{"formula": "KCe2N3", "sg": "P63/mmc", "xc": "r²SCAN", "mean atoms-in-molecules (AIM) charge on K [e]": 0.77, "mean atoms-in-molecules (AIM) charge on Ce [e]": 1.99, "mean atoms-in-molecules (AIM) charge on N [e]": -1.58}
{"formula": "intermetallic Au2Al2Sn", "sg": "P63/mmc", "xc": "r²SCAN", "mean atoms-in-molecules (AIM) charge on Au [e]": -2.18, "mean atoms-in-molecules (AIM) charge on Al [e]": 1.87, "mean atoms-in-molecules (AIM) charge on Sn [e]": 0.61}
{"formula": "actinium tungsten oxide Ac6WO12", "sg": "R-3", "xc": "r²SCAN", "mean atoms-in-molecules (AIM) charge on Ac [e]": 2.26, "mean atoms-in-molecules (AIM) charge on W [e]": 3.13, "mean atoms-in-molecules (AIM) charge on O [e]": -1.39}
{"formula": "WSe6ICl6", "sg": "P-1", "xc": "r²SCAN+U+rVV10", "mean atoms-in-molecules (AIM) charge on W [e]": 2.37, "mean atoms-in-molecules (AIM) charge on Se [e]": 0.12, "mean atoms-in-molecules (AIM) charge on I [e]": 0.15, "mean atoms-in-molecules (AIM) charge on Cl [e]": -0.54}
{"formula": "copper zinc germanide Cu6Zn2Ge", "sg": "P-1", "xc": "r²SCAN", "mean atoms-in-molecules (AIM) charge on Cu [e]": -0.05, "mean atoms-in-molecules (AIM) charge on Zn [e]": 0.22, "mean atoms-in-molecules (AIM) charge on Ge [e]": -0.13}
{"formula": "potassium rhodium protactinium sulfide KRhPaS3", "sg": "Cmcm", "xc": "r²SCAN", "mean atoms-in-molecules (AIM) charge on K [e]": 0.84, "mean atoms-in-molecules (AIM) charge on Rh [e]": -0.03, "mean atoms-in-molecules (AIM) charge on Pa [e]": 2.15, "mean atoms-in-molecules (AIM) charge on S [e]": -0.99}
{"formula": "intermetallic NiRh6Ir", "sg": "P4/mmm", "xc": "r²SCAN", "mean atoms-in-molecules (AIM) charge on Ni [e]": 0.24, "mean atoms-in-molecules (AIM) charge on Rh [e]": -0.02, "mean atoms-in-molecules (AIM) charge on Ir [e]": -0.13}
{"formula": "francium osmium oxide Fr3Os2O8", "sg": "R-3m", "xc": "r²SCAN", "mean atoms-in-molecules (AIM) charge on Fr [e]": 0.92, "mean atoms-in-molecules (AIM) charge on Os [e]": 2.42, "mean atoms-in-molecules (AIM) charge on O [e]": -0.95}
{"formula": "titanium copper antimonide Ti6CuSb2", "sg": "P-62m", "xc": "r²SCAN", "mean atoms-in-molecules (AIM) charge on Ti [e]": 1.00, "mean atoms-in-molecules (AIM) charge on Cu [e]": -2.25, "mean atoms-in-molecules (AIM) charge on Sb [e]": -1.89}
{"formula": "rock-salt SrO", "sg": "Fm-3m", "xc": "r²SCAN", "mean atoms-in-molecules (AIM) charge on Sr [e]": 1.53, "mean atoms-in-molecules (AIM) charge on O [e]": -1.53}
{"formula": "Mg3RhGa2", "sg": "Immm", "xc": "r²SCAN", "mean atoms-in-molecules (AIM) charge on Mg [e]": 1.51, "mean atoms-in-molecules (AIM) charge on Rh [e]": -1.69, "mean atoms-in-molecules (AIM) charge on Ga [e]": -1.42}
{"formula": "Nb8C3N2", "sg": "C2/m", "xc": "r²SCAN", "mean atoms-in-molecules (AIM) charge on Nb [e]": 1.14, "mean atoms-in-molecules (AIM) charge on C [e]": -1.87, "mean atoms-in-molecules (AIM) charge on N [e]": -1.75}
{"formula": "intermetallic Sr2IrZn3Sn4", "sg": "P-4m2", "xc": "r²SCAN", "mean atoms-in-molecules (AIM) charge on Sr [e]": 1.40, "mean atoms-in-molecules (AIM) charge on Ir [e]": -1.28, "mean atoms-in-molecules (AIM) charge on Zn [e]": -0.15, "mean atoms-in-molecules (AIM) charge on Sn [e]": -0.27}
{"formula": "L10 CuAu", "sg": "P4/mmm", "xc": "r²SCAN", "mean atoms-in-molecules (AIM) charge on Cu [e]": 0.36, "mean atoms-in-molecules (AIM) charge on Au [e]": -0.36}
{"formula": "thallium indium iodide TlInI2", "sg": "Amm2", "xc": "r²SCAN+rVV10", "mean atoms-in-molecules (AIM) charge on Tl [e]": 0.57, "mean atoms-in-molecules (AIM) charge on In [e]": 0.61, "mean atoms-in-molecules (AIM) charge on I [e]": -0.59}
{"formula": "zirconium palladium nitride Zr3PdN", "sg": "Cmcm", "xc": "r²SCAN", "mean atoms-in-molecules (AIM) charge on Zr [e]": 1.37, "mean atoms-in-molecules (AIM) charge on Pd [e]": -2.14, "mean atoms-in-molecules (AIM) charge on N [e]": -1.99}
{"formula": "NaSmS2", "sg": "R-3m", "xc": "r²SCAN", "mean atoms-in-molecules (AIM) charge on Na [e]": 0.87, "mean atoms-in-molecules (AIM) charge on Sm [e]": 1.95, "mean atoms-in-molecules (AIM) charge on S [e]": -1.41}
{"formula": "Sc2At2Cl", "sg": "C2/m", "xc": "r²SCAN+rVV10", "mean atoms-in-molecules (AIM) charge on Sc [e]": 1.03, "mean atoms-in-molecules (AIM) charge on At [e]": -0.63, "mean atoms-in-molecules (AIM) charge on Cl [e]": -0.81}
{"formula": "intermetallic CuAgZn3", "sg": "Pnma", "xc": "r²SCAN", "mean atoms-in-molecules (AIM) charge on Cu [e]": -0.17, "mean atoms-in-molecules (AIM) charge on Ag [e]": -0.36, "mean atoms-in-molecules (AIM) charge on Zn [e]": 0.18}
{"formula": "intermetallic Ba5Ga5Pb", "sg": "P-6m2", "xc": "r²SCAN", "mean atoms-in-molecules (AIM) charge on Ba [e]": 1.09, "mean atoms-in-molecules (AIM) charge on Ga [e]": -0.67, "mean atoms-in-molecules (AIM) charge on Pb [e]": -2.10}
{"formula": "silver uranium sulfide Ag3US4", "sg": "P2/c", "xc": "r²SCAN", "mean atoms-in-molecules (AIM) charge on Ag [e]": 0.51, "mean atoms-in-molecules (AIM) charge on U [e]": 2.14, "mean atoms-in-molecules (AIM) charge on S [e]": -0.92}
{"formula": "Y4NiSe2S", "sg": "P2/m", "xc": "r²SCAN", "mean atoms-in-molecules (AIM) charge on Y [e]": 1.70, "mean atoms-in-molecules (AIM) charge on Ni [e]": -2.16, "mean atoms-in-molecules (AIM) charge on Se [e]": -1.51, "mean atoms-in-molecules (AIM) charge on S [e]": -1.64}
{"formula": "ordered ZnTe0.2Se0.8", "sg": "I-4m2", "xc": "r²SCAN", "mean atoms-in-molecules (AIM) charge on Zn [e]": 0.79, "mean atoms-in-molecules (AIM) charge on Te [e]": -0.60, "mean atoms-in-molecules (AIM) charge on Se [e]": -0.83}
{"formula": "Hg4CdSe5", "sg": "P3m1", "xc": "r²SCAN+rVV10", "mean atoms-in-molecules (AIM) charge on Hg [e]": 0.44, "mean atoms-in-molecules (AIM) charge on Cd [e]": 0.81, "mean atoms-in-molecules (AIM) charge on Se [e]": -0.51}